Calculated properties

## C (Fd-3m), K on C's site
DD-RSH-CAM results
distance from the K atom to its nearest neighbour, C (charge -2): 1.91 Å
displacement of the K atom from the lattice site (charge -2): 0.35 Å